4H-silicon carbide, pair made of boron on the carbon site and interstitial hydrogen, 4H polytype, charge -1, spin 1/2, on the quasi-cubic site of C, about Cs symmetry, nucleus: C with 4 Si at 1.87 to 1.88 Å, 3.45 Å from the atom with the most spin; HSE06 hybrid DFT (remark: this charge is never the stable one); smallest-magnitude principal value of the ¹³C hyperfine tensor 43.0 MHz; intermediate-magnitude principal value of the ¹³C hyperfine tensor 43.1 MHz; principal ¹³C hyperfine coupling constant of largest magnitude 48.2 MHz; core polarisation term of the ¹³C isotropic HFCC -0.89 MHz
cubic diamond (carbon), boron–vacancy pair, charge 0, spin 1/2, about Cs symmetry, nucleus: C with 4 C at 1.54 to 1.56 Å, 2.44 Å from the atom with the most spin, mean of 2 alike, the higher in isotropic coupling's size of 2 such; HSE06 hybrid DFT (remark: may be spin-contaminated); smallest-magnitude principal value of the ¹³C hyperfine tensor 20.7 MHz; intermediate-magnitude principal value of the ¹³C hyperfine tensor 21.0 MHz; principal ¹³C hyperfine coupling constant of largest magnitude 32.4 MHz; core polarisation term of the ¹³C isotropic HFCC -3.69 MHz